Simulation summary

compound & system & method & remark & passivation reaction energy (negative if exothermic) exchanging atoms with α-rhombohedral B and Ge (Fermi level at mid-gap of Si0.25Ge0.75) [eV] \\
\hline
Ge dangling bond (backed by two Ge and one Si) with B in place of the Ge near the interface of SiO2 on relaxed Si0.25Ge0.75(001) & 0.5 Å from interface 2 on the Si0.25Ge0.75 side & HSE06 hybrid DFT & one site in one model; not checked against measurements & 1.12 \\